| formula | case | method | remark | result |
|---|---|---|---|---|
| Cl at a subsurface interstitial site of Al-terminated θ-CuAl$_{2}$(001) | 1.4 Cl/nm², most stable site at a depth of 2.15–5 Å | rev-vdW-DF2 | metastable, as a structure with a displaced host atom lies lower | vibrational frequency of Cl in the fixed host (lowest of three modes) 158 cm⁻¹; vibrational frequency of Cl in the fixed host (middle of three modes) 170 cm⁻¹; vibrational frequency of Cl in the fixed host (highest of three modes) 254 cm⁻¹ |
| transition state for diffusion of Cl into the Al-terminated γ-TiAl(110) surface | indices of the four-atom cell, 1.5 Cl atoms/nm², between its most stable site on the surface and that up to 2.15 Å deep | rev-vdW-DF2 | the saddle leads to a state with a displaced host atom | vibrational frequency of Cl in the fixed host (lower of two modes across the path) 184 cm⁻¹; vibrational frequency of Cl in the fixed host (higher of two modes across the path) 328 cm⁻¹ |
| one additional Cl atom incorporated in an amorphous Mo$_{2}$C matrix | in one cell, at the highest saddle of the easiest endless path, with nearby atoms Mo 2.25, Mo 2.30, Mo 2.32, Mo 2.38, C 2.56, Mo 2.72, Mo 2.86 Å away | r²SCAN | a learned potential made the glass; no mode is imaginary here, as the unstable one also moves the host | vibrational frequency of Cl in the fixed host (lowest of three modes) 287 cm⁻¹; vibrational frequency of Cl in the fixed host (middle of three modes) 384 cm⁻¹; vibrational frequency of Cl in the fixed host (highest of three modes) 439 cm⁻¹ |
| transition state for diffusion of Cl into the Si-terminated C49-TiSi2(021) surface | axes a < c < b, 1.2 Cl atoms/nm², between its most stable site up to 2.37 Å deep and that 2.37 to 4.73 Å deep | rev-vdW-DF2 | the real surface would probably be partly covered by its own adatoms; the saddle leads to a state with a displaced host atom | vibrational frequency of Cl in the fixed host (lower of two modes across the path) 331 cm⁻¹; vibrational frequency of Cl in the fixed host (higher of two modes across the path) 413 cm⁻¹ |
| one additional Cl atom incorporated in an amorphous Ta$_{50}$Si$_{20}$N$_{30}$ matrix | in one cell, at the highest saddle of the easiest endless path, with nearby atoms Ta 2.50, Si 2.54, Ta 2.54, N 2.56, Si 2.60, Ta 2.62, N 2.65 Å away | r²SCAN | a learned potential made the glass; no mode is imaginary here, as the unstable one also moves the host | vibrational frequency of Cl in the fixed host (lowest of three modes) 226 cm⁻¹; vibrational frequency of Cl in the fixed host (middle of three modes) 243 cm⁻¹; vibrational frequency of Cl in the fixed host (highest of three modes) 306 cm⁻¹ |
| an extra Cl atom in amorphous W4N | in one cell, at the most stable site, with nearby atoms W 2.38, W 2.38, W 2.55, W 2.57, N 2.64, N 2.68, N 2.69, N 2.70 Å away | r²SCAN | a learned potential made the glass | vibrational frequency of Cl in the fixed host (lowest of three modes) 261 cm⁻¹; vibrational frequency of Cl in the fixed host (middle of three modes) 327 cm⁻¹; vibrational frequency of Cl in the fixed host (highest of three modes) 352 cm⁻¹ |
| Cl in-diffusion saddle point for the Sc termination of ScSi(010) | axes c < a < b, 1.7 Cl atoms/nm², between its most stable site on the surface and that 2.15 to 4.3 Å deep | rev-vdW-DF2 | the saddle leads to a state with a displaced host atom | vibrational frequency of Cl in the fixed host (lower of two modes across the path) 164 cm⁻¹; vibrational frequency of Cl in the fixed host (higher of two modes across the path) 224 cm⁻¹ |